Simulation summary

- F solute diffusion along the fcc-Ir Σ7 (321)/[-111] symmetric tilt GB: r²SCAN (remark: this method missed its lab check) F–V pair migration energy along [-111] (Ir sites) 1.95 eV, F–V pair migration energy along [1-45] (Ir sites) 1.95 eV, fluorine interstitial migration energy in the [-111] direction 0.58 eV, fluorine interstitial migration energy in the [1-45] direction 1.40 eV